[r2SCAN meta-GGA] vanadium iron arsenide VFeAs2 (Pmn2_1, #31): volume magnetization μ_0M = 0.60 T, spin polarization P at the Fermi energy = -53 %
[r2SCAN meta-GGA] intermetallic NbFeRuPt (Pmmm, #47): volume magnetization μ_0M = 0.54 T, spin polarization P at the Fermi energy = -60 %
[r2SCAN meta-GGA] intermetallic Hf5CoZn4 (P4/mmm, #123): volume magnetization μ_0M = 0.091 T, spin polarization P at the Fermi energy = 46 %
[r²SCAN+U] FeInAlF6 (C2): volume magnetization μ_0M = 0.33 T